{"formula": "4H-SiC", "sg": "P63mc", "case": "interstitial N, 4H polytype, charge +2, spin 1/2, about Cs symmetry, nucleus: C with 4 Si at 1.83 to 1.90 Å, 2.71 Å from the atom with the most spin, mean of 2 alike", "xc": "HSE", "¹³C isotropic hyperfine parameter a_iso [MHz]": 8.63, "anisotropic ¹³C HFC A_aniso (A∥ = A_iso + 2A_aniso) [MHz]": 2.21, "spin-up minus spin-down electron count in the atom's Voronoi cell [electrons]": 0.017, "spin-up minus spin-down s occupation in the atom's PAW sphere [electrons]": 0.002, "local p-channel spin population (PAW-sphere projection) [electrons]": 0.010}